Calculated properties

r2SCAN+U ΔSCF, scaled to measurement run on CaBeSiO₄ (space group No. 1) finished: lowest Eu²⁺ 4f–5d absorption energy = 2.85 eV, spectral position of the Eu(II) 5d-4f emission = 2.30 eV
r2SCAN+U ΔSCF, scaled to measurement run on CaLu₂HfO₆ (space group No. 7) finished: lowest Eu²⁺ 4f–5d absorption energy = 2.73 eV, spectral position of the Eu(II) 5d-4f emission = 1.26 eV